## baddeleyite (ZrO2), H-Sc pair (H_i–Sc_Zr), charge -1, spin 1/2, about C1 symmetry, nucleus: Zr with 7 O at 2.09 to 2.26 Å, 3.35 Å from the atom with the most spin
r2SCAN on HSE06 geometries results
remark: hardly checked against measurements for such a metal; this charge is never the stable one; the orbital term is left out, and may be large; the isotropic part lacks core polarization; in a test radical the isotropic part was over 25% off the all-electron value
axial ⁹¹Zr hyperfine coupling b (A∥ = a + 2b): -4.95 MHz